| formula | space group | functional | result |
|---|---|---|---|
| tetragonal Y4ScAs5 | I4/m | PBEsol | computed band gap 0.00 eV |
| LaRhIn2 | Cmcm | BEEF-vdW | density of states within about 0.2 eV of the Fermi level 0.454 states/eV per atom |